DFT results

compound, case, theory, remark, result
bare (110) face of tungsten, "reaction Ru(tmm)(CO)3 → C7H5O3Ru* + H* (by C-H scission; Ru(tmm)(CO)3 = tricarbonyl(trimethylenemethane)ruthenium), surface cell area 1.13 nm²", RPBE//r2SCAN+rVV10, not checked against measurements, "final-state energy with products adsorbed, relative to reactants at infinite separation -3.38 eV"
"amorphous SiO2 with a methylated surface, used as a model of SiOCH, having 2.8 Si-CH3 and 1.4 OH per square nanometer", "reaction [C4H12NSi]* + Ru(C6H6)(chd) → [C4H12NSi]Ru(C6H6)* + chd (Ru(C6H6)(chd) = (benzene)(1,3-cyclohexadiene)ruthenium) at a full inhibitor layer of bis(dimethylamino)dimethylsilane (bound by SiMe2(NMe2)2 + H* → SiC4H12N* + C2H7N; 0.7 per nm²), surface cell area 1.45 nm²", HSE06-D3(BJ)//r2SCAN+rVV10, not checked against measurements; one patch of a glass that a learned potential made; the slab may have a lower form, energy of the separated products relative to the separated reactants 2.14 eV
the reaction CNC(CH3)NC* → CNC(CH2)NC* + H* on Ru(0001), -, r2SCAN+rVV10//rev-vdW-DF2, not checked against measurements, reaction energy at infinite separation of the adsorbed species -0.16 eV
the reaction SiCl3CH2CHCH2* → SiCl2CH2CHCH2* + Cl* on Si-terminated CoSi2(111), -, optB88-vdW//rev-vdW-DF2, not checked against measurements, reaction energy at infinite separation of the adsorbed species -0.69 eV
cyclo[CH(SiCl)CHCHCHCH]* → cyclo[CH(Si)CHCHCHCH]* + Cl* on Si-terminated PtSi(011) (b < a < c), -, RPBE//rev-vdW-DF2, not checked against measurements, reaction energy at infinite separation of the adsorbed species -0.32 eV
decomposition step of surface-bound cyclic CH2CH2CH2CH2CHCH to cyclic CH2CH2CH2CHCHCH plus adsorbed H on Ir(211), -, optB88-vdW//rev-vdW-DF2, not checked against measurements, reaction energy at infinite separation of the adsorbed species -0.91 eV
the reaction SiCl3I* → SiCl2I* + Cl* on Si-terminated tetragonal MoSi2(112), -, rev-vdW-DF2, not checked against measurements, reaction energy at infinite separation of the adsorbed species -1.50 eV
H/Si(111) at a coverage of one H on every top-layer Si atom, "etch step (*Si)Si(OH)3 + H2O(g) → *SiH + Si(OH)4(g) (H2O breaking the last Si-Si back bond; once the site has reacted with 2 H2O), cell area 1.15 nm²", HSE06-D3(BJ)//r2SCAN+rVV10, not checked against measurements; may include the relief of strain in an etched pit, energy of the separated products relative to the separated reactants -1.22 eV; relative energy of the adsorbed product state (separated reactants = 0) -1.71 eV; desorption energy of the gas-phase product 0.50 eV
bare (111) face of copper, "reaction Mo(MeCp)(CO)2(NO) → Mo(MeCp)(CO)2* + NO* (Mo(MeCp)(CO)2(NO) = dicarbonyl(methylcyclopentadienyl)(nitrosyl)molybdenum), surface cell area 0.88 nm²", optB88-vdW//r2SCAN+rVV10, not checked against measurements; a structure isn't fully relaxed, "final-state energy with products adsorbed, relative to reactants at infinite separation -0.76 eV"
the reaction (CH3)3CNH* → (CH3)3CN* + H* on Mo(110), -, optB88-vdW//rev-vdW-DF2, not checked against measurements, reaction energy at infinite separation of the adsorbed species -1.13 eV
hydrogenated amorphous silicon carbonitride (SiCN:H) with 21% H (modelled as Si46N32C26H28), "reaction Si-H + NH3 → Si-NH2 + H2 of one molecule with one Si-H bond, at one 1.49 Å bond picked for a low product, with the attacked Si bonded to 1 H, 2 N and 1 C, and the leaving H to 1 Si", rev-vdW-DF2 on r2SCAN+rVV10 geometries, the same calculation in r2SCAN+rVV10 missed its lab check on reaction energies; the glass is a bond-switching model; this glass's gap and easiest reactions may be those of defects, "reaction energy (relative to the gas-phase molecule and pristine glass, by-product in the gas phase, negative if exothermic) -0.77 eV"
Al(C2H5)3Cl* + CoCl* → Al(C2H5)2Cl* + Co(C2H5)Cl* on CoAl(110) (Al/Co termination), -, RPBE//rev-vdW-DF2, this method puts whole depositions too far uphill; the program warned about an electronic state, reaction energy at infinite separation of the adsorbed species -0.73 eV
"a-SiCN:H (39 at.% H, Si36N22C28H54)", "reaction Si-H + HCl → Si-Cl + H2 of one molecule with one Si-H bond, at one 1.5 Å bond picked for a low product, with the attacked Si bonded to 1 H, 1 N and 2 C, and the leaving H to 1 Si", r2SCAN on r2SCAN+rVV10 geometries, the same calculation in r2SCAN+rVV10 missed its lab check on reaction energies; the glass is a bond-switching model, "reaction energy (relative to the gas-phase molecule and pristine glass, by-product in the gas phase, negative if exothermic) -1.05 eV"
a-Al2SiO5, "reaction Si-O + NH3 → Si-NH2 + H-O of one molecule with one Si-O bond, one reaction site chosen for a low transition state: 1.61 Å bond, attacked Si 4-fold coordinated by O, leaving O linked to 1 Si and 1 Al at 122° from the bond", r2SCAN on r2SCAN+rVV10 geometries, the same calculation in r2SCAN+rVV10 missed its lab check on reaction energies; a learned potential made the glass; other bonds change too; the search is unsure in glasses with a metal; the attacked bond doesn't fully break, "reaction energy ΔE referenced to the isolated molecule and the bare glass, negative if favorable 0.62 eV"
"Si0.5Ge0.5(100)-(2×1), with one Cl on each dimer atom", "reaction SiH2Cl2 → SiH2Cl* + Cl* (opening one of the surface's Si-Ge bonds), 1.22 nm² cell", r2SCAN+rVV10, not checked against measurements; one random arrangement of the alloy, "final-state energy with products adsorbed, relative to reactants at infinite separation 1.27 eV"
the reaction SiN* → N* + Si* on Rh(111), -, optB88-vdW//rev-vdW-DF2, not checked against measurements, reaction energy at infinite separation of the adsorbed species -0.49 eV